DFT results

With GGA-PBEsol, we obtain for Mo4CrMn3 (P4/mmm, No. 123) (remark: doubtful) a mean atomic volume of 13.1 Å³/atom.
With EAM (force field), we obtain for TiTaCo5Pt (Pmm2, No. 25) a bulk modulus K of 196 GPa.
With RPA@r²SCAN, we obtain for cubic SrWO3 (remark: doubtful: it includes the strain energy of another functional's geometry) a heat of formation of -2.52 eV per atom.
With BEEF-vdW, we obtain for V3PdN (Pm-3m, No. 221) a Voigt-Reuss-Hill Poisson ratio ν_VRH of 0.309, a vL (polycrystal) of 6.914 km/s, an aggregate shear-wave velocity VS of 3.634 km/s and a Debye temperature ΘD from the average sound velocity of 524.0 K.
With r²SCAN, we obtain for Ti6Co5Ir (Immm, No. 71) (-1% uniaxial deformation along [010]) a DOS near EF (about ±0.4 eV) of 0.639 states/eV per atom, a degree of spin polarisation around EF of 64.96 %, a highest spin magnetic moment among all atomic sites of 1.461 μB, an energy difference ΔE with respect to the unstrained lattice of 0.912 meV per atom and a σ_uniaxial (tensile > 0) of -2.193 GPa.
With GGA-PBEsol, we obtain for TiNbCo5Al (Pmm2, No. 25) a heat of formation of -0.35 eV per atom.
Calculations on Ba2Ir2Al7Sn (P2/m, No. 10) with GGA-PBEsol yield a mean atomic volume of 21.3 Å³/atom.
In the lab, unstrained Fe (γ (fcc), Fm-3m) shows an ordered moment of 0.7 μB (for Fe, approximate, metastable γ-Fe at low temperature). With r²SCAN+SOC, we obtain for austenite (iron) (-1.5% uniaxial deformation along [110]) a DOS near EF (about ±0.2 eV) of 0.804 states/eV per atom, a highest spin magnetic moment among all atomic sites of 2.841 μB and a max. abs. orbital moment on a single atom of 0.039 μB.
Calculations on SnGe2 (P6222, No. 180) with r²SCAN yield a heat of formation of 0.47 eV per atom.
Calculations on LaGa2 (P6/mmm, No. 191) (+2% uniaxial deformation along [1-100]) with HISS yield a DOS near EF (about ±0.2 eV) of 0.375 states/eV per atom, a mean carrier speed at the Fermi energy of 6.458 10⁵ m/s, an energy difference ΔE with respect to the unstrained lattice of 4.913 meV per atom and a σ_uniaxial (tensile > 0) of 3.280 GPa.
With r²SCAN, we obtain for BaSr3Cd4Bi4S2 (Amm2) (at 6 GPa) a mean atomic volume of 28.7 Å³/atom.
Calculations on rhombohedral Bi (R-3m) (-1% biaxial strain in the (10-10) plane) with GGA-PBEsol yield a DOS near EF (about ±0.2 eV) of 0.100 states/eV per atom, an energy difference ΔE with respect to the unstrained lattice of 1.553 meV per atom and an average of the two in-plane principal stresses (tension taken as positive) of -0.640 GPa.
With GGA-PBEsol, we obtain for TaPt (Pm-3m) (remark: doubtful: the cell is unstable against strain in DFT) a single-crystal elastic constant C11 of 126.7 GPa, a single-crystal elastic constant C12 of 318.7 GPa and a single-crystal elastic constant C44 of 37.86 GPa.
With HSE, we obtain for Si2N2O (Cmc21) (+2.4% shear strain between [100] and [010]) an average nearest-neighbour interatomic distance of 1.661 Å, a shortest O–X distance (X in the first shell) of 1.622 Å and a d_max from O to its first coordination shell of 1.623 Å.
Calculations on BAl6P2As5 (Imm2, No. 44) ((001) biaxial strain, ε = +0.5%) with r²SCAN yield an average electron effective mass of 0.35 m0.
With r²SCAN+D3(BJ), we obtain for CFN (Pmmn, No. 59) a calculated bandgap of 5.99 eV.